Calculated properties

Calculations on a gold-for-indium substitution in c-diindium trioxide (neutral defect on the S6 indium site) with r2SCAN meta-GGA yield a displacement of Au from the lattice site of 0.00 Å.